Cp adsorbed on Al/Ni-terminated NiAl(110) precovered with 6.4 Al(CH3) per nm², supercell area of 0.94 nm² by optB88-vdW//rev-vdW-DF2 (remark: the same calculation in rev-vdW-DF2 missed its lab check on clean surfaces) → E_form using CH4 gas and H2 gas as references 6.93 eV
C2H5* on NiSi(010) (Ni/Si termination, cell with b < a < c) by r2SCAN+rVV10//rev-vdW-DF2 (remark: the same calculation in rev-vdW-DF2 missed its lab check) → E_form using CH4 gas and H2 gas as references 0.32 eV
amorphous indium zinc oxide (In:Zn = 1:2 in atomic ratio) with interstitial oxygen, at a site where it rests at charge 0 as a peroxide ion, with O bonded to Zn at 2.04 Å, Zn at 2.05 Å, Zn at 2.11 Å, and O bonded to Zn at 2.01 Å, Zn at 2.02 Å, Fermi level at the conduction band minimum, against ½O2 by HSE06 hybrid DFT (remark: a learned potential made the glass; not checked against measurements, and a related check on crystals missed; a single hole may be bound too weakly; one site in one model) → defect formation energy E^f[X^q] for q = -1 0.55 eV
Ta(NH3)F4 adsorbed on the N termination of epsilon-TaN(10-11) by optB88-vdW//rev-vdW-DF2 (remark: the same calculation in rev-vdW-DF2 missed its lab check) → E_f (vs. Ta(s), HF(g), NH3(g), H2(g)) -8.94 eV
CH3C(CH)N(ads) on Mo(321) by rev-vdW-DF2 (remark: this method missed its lab check) → formation energy relative to CH4(g), NH3(g) and H2(g) 1.01 eV
CH3N(CH)CH2CN(CH)CH3(ads) on Co(0001) by RPBE//rev-vdW-DF2 (remark: the same calculation in rev-vdW-DF2 missed its lab check) → formation energy relative to CH4(g), NH3(g) and H2(g) 10.20 eV
CHNC(ads) on Rh(111) by rev-vdW-DF2 (remark: this method missed its lab check) → formation energy relative to CH4(g), NH3(g) and H2(g) 3.49 eV
WO(C2H4)Cl3(ads) on W(110) by optB88-vdW//rev-vdW-DF2 (remark: the same calculation in rev-vdW-DF2 missed its lab check; a bond is so stretched that an adsorbate may be little more than its pieces; some starts fell apart, so it may be short-lived) → ΔE_f (vs. W(s), CH4(g), HCl(g), H2O(g), H2(g)) -3.97 eV
substitutional nitrogen impurity (N_O) in amorphous In-Ga-Zn-O of composition In:Ga:Zn = 1:3:2, nearest neighbors of the original O atom: Ga (1.85 Å), In (2.06 Å), In (2.12 Å), Zn (2.47 Å), E_F = E_C, vs. ½N2 and ½O2 by HSE06 hybrid DFT (remark: a learned potential made the glass; not checked against measurements, and a related check on crystals missed; one site in one model) → defect formation energy E^f[X^q] for q = +1 6.36 eV, defect formation energy E^f[X^q] for q = -1 3.62 eV
substitutional fluorine impurity (F_O) in amorphous In-Ga-Zn-O of composition In:Ga:Zn = 5:1:3, fourfold O site in the pristine host with Ga at 1.88 Å and In at 2.16, 2.18 and 2.23 Å, E_F = E_C, ½F2 and ½O2 as references by HSE06 (relaxed in HSE06) (remark: a learned potential made the glass; not checked against measurements; one site in one model) → defect formation energy E^f[X^q] for q = +1 -1.25 eV
F on O's site in amorphous InGaZnO4, at an O site originally bonded to Ga at 1.93 Å, Zn at 1.95 Å, Ga at 1.97 Å, Fermi level at the conduction band minimum, against ½F2 and ½O2 by r2SCAN meta-GGA (remark: a learned potential made the glass; not checked against measurements; one site in one model; includes a lasting rearrangement of the glass) → defect formation energy E^f[X^q] for q = -1 0.47 eV
an O vacancy near the interface of Al2O3 on GaN(0001), 4.8 Å into the amorphous Al2O3 from interface 1, the Ga face, (0001), of GaN against Al2O3, at a site bonded to 3 Al, Fermi level at the VBM of GaN, against O2 molecules by r2SCAN meta-GGA (remark: one site in one model; not converged with the cell's size; not checked against measurements) → E^f (q = +1) 5.23 eV
Pt(cyclo[C(CH2)CHCHCHCH]) adsorbed on Si-terminated PtSi(011) (axes b < a < c) by r2SCAN+rVV10//rev-vdW-DF2 (remark: the same calculation in rev-vdW-DF2 missed its lab check) → formation energy w.r.t. Pt(s) + CH4(g) + H2(g) 5.52 eV
Pt(CH2CHCH2)(CH2CCH2)(ads) on Pt(111) by r2SCAN+rVV10//rev-vdW-DF2 (remark: the same calculation in rev-vdW-DF2 missed its lab check) → formation energy w.r.t. Pt(s) + CH4(g) + H2(g) 5.04 eV
near-interface oxygen vacancy in a-HfO2/a-InGaZnO4, 1.4 Å from interface 1 in a-InGaZnO4, coordinated by 1 Ga and 2 Zn, E_F at the a-InGaZnO4 VBM, chemical potential referenced to O2 molecules by HSE06 hybrid DFT (remark: one site in one model; includes a wider rearrangement of the stack; the carrier is trapped on other atoms nearby; not converged with the cell's size; not checked against measurements) → E^f (q = +1) -1.13 eV, E^f (q = 0) 1.49 eV
CCHCHCC adsorbed on Al-terminated RuAl(100) by optB88-vdW//rev-vdW-DF2 (remark: the same calculation in rev-vdW-DF2 missed its lab check) → E_form using CH4 gas and H2 gas as references 7.45 eV